BaCu2O2 [I41/amd], [001] axis strained uniaxially by +2%; PBEsol; E_strained − E_unstrained 1.906 meV per atom; uniaxial stress (+ tensile, − compressive) 1.979 GPa
BaSrHg2Sb2 [P-3m1], at 6 GPa; r2SCAN; length of lattice vector a 5.063 Å; unit-cell edge length c 7.602 Å; volumetric mass density 8.557 g cm⁻³; average nearest-neighbour interatomic distance 3.097 Å; minimum distance from Hg to its nearest neighbors 2.956 Å; maximum first-shell bond length around mercury 3.316 Å